Simulation summary

At the r²SCANh level, orthorhombic Pd2ClF3 in Pmn21, #31 shows a calculated minimum vertical gap between the valence and conduction bands of 2.19 eV and a D_calc of 5.47 g/cm³.